First-principles data

| Formula | Space group | System | Theory | Remark | Result |
|---|---|---|---|---|---|
| Sc₃SeS | P2/m | - | SevenNet-0 (machine-learned potential) | - | V/N 21 Å^3/atom |
| Cs2K2ZnAs2 | R-3m | - | DFT-PBEsol | without LO-TO splitting | top zone-centre optical mode 321 cm^-1 |
| InGa₃Sb₃As | Pm | - | PBEsol+D3(BJ) | - | calculated E_gap 0.0 eV |
| CaRh₄P₃ | P4/mmm | - | SOGGA | - | formation energy -1.0 eV atom⁻¹ |
| Zn₃GaAlS₆ | R3m | - | PET-OMAD-S+D3(BJ) (machine-learned potential) | - | formation energy -0.9 eV atom⁻¹ |
| zincblende CdSe | - | -1.5% uniaxial strain along [110] | DFT-r2SCAN | - | strain energy per atom 0.892 meV atom⁻¹; uniaxial stress σ (positive in tension) -0.664 GPa |
| NiCuSb₂ | P-3m1 | -1% biaxial strain in the (11-20) plane | DFT-PBEsol | - | frequency of the lowest Γ-point optical mode (negative values denote imaginary frequencies) 116.5 cm^-1 |
| Sc₆Ga₂C | Fm-3m | - | SCAN+rVV10 | - | formation energy -0.6 eV atom⁻¹ |